r2SCAN predicts that tantalum-site molybdenum in tetragonal Al1 Nb2 Ta1 (space group No. 123) (site fraction 1/8) has an average DOS within approximately ±0.4 eV of the Fermi level of 0.658 states/eV per atom.
PBEsol predicts that selenium-site bromine in tetragonal Sc5 Se4 (space group No. 87) (site fraction 1/12) has an average DOS within approximately ±0.4 eV of the Fermi level of 0.811 states/eV per atom.
r2SCAN+SOC predicts that carbon-site phosphorus (next to 2 Mo, 1 Ti and 3 Zr) in triclinic C4 Mo1 Ti1 Zr2 (space group No. 2) (site fraction 1/16) has an average DOS within approximately ±0.4 eV of the Fermi level of 0.286 states/eV per atom.
r2SCAN+SOC predicts that trigonal C7 Nb2 P1 Si2 Ta4 (space group No. 156) (widely separated impurity pair) has an average DOS within approximately ±0.4 eV of the Fermi level of 0.404 states/eV per atom.
HISS predicts that a neutral gallium vacancy in tetragonal Ga4 Nb2 Ti1 (space group No. 139) (28-atom simulation cell) has an average DOS within approximately ±0.4 eV of the Fermi level of 0.354 states/eV per atom.
r2SCAN+rVV10 gives hexagonal Hf1 Mn5 O6 (space group No. 174) (remark: not the ground state) an average DOS within approximately ±0.4 eV of the Fermi level of 0.268 states/eV per atom, a spin polarization near E_F of -87.52 %, a largest single-site spin moment (m_max) of 4.383 μ_B and a mixing enthalpy with respect to P-62m HfO and P-62m MnO of -114.9 meV per atom.
WC predicts that rhombohedral Co1 Fe6 Pd1 (space group No. 166) has an average DOS within approximately ±0.4 eV of the Fermi level of 0.889 states/eV per atom, a spin polarization near E_F of -30.20 % and a largest single-site spin moment (m_max) of 2.687 μ_B.
PBEsol predicts that tellurium-site arsenic (next to 1 V and 2 Zr) in a sheet of Te4 V1 Zr1 (site fraction 1/24) (remark: doubtful) has an average DOS within approximately ±0.4 eV of the Fermi level of 0.638 states/eV per atom, a spin polarization near E_F of 26.89 %, a total spin moment per cell of 6.247 μ_B and a largest single-site spin moment (m_max) of 1.428 μ_B.
PBEsol predicts that indium-site palladium in D019 Ti3In (site fraction 1/6) has an average DOS within approximately ±0.4 eV of the Fermi level of 1.327 states/eV per atom.
r2SCAN+SOC gives tetragonal Mo2 Pt2 Ta3 Ti1 (space group No. 107) an average DOS within approximately ±0.4 eV of the Fermi level of 0.715 states/eV per atom.
PBEsol predicts that neutral antisite yttrium on the gallium sublattice (8-fold site) in tetragonal ordered YPt2In0.5Ga1.5 (space group No. 115) (30-atom simulation cell) has an average DOS within approximately ±0.4 eV of the Fermi level of 0.493 states/eV per atom.
HSE06+D3(BJ) gives selenium-site iodine (site 6 of 6) in trigonal ordered Hf0.5Ti0.5S0.5Se1.5 (space group No. 156) (site fraction 1/18) an average DOS within approximately ±0.4 eV of the Fermi level of 0.236 states/eV per atom.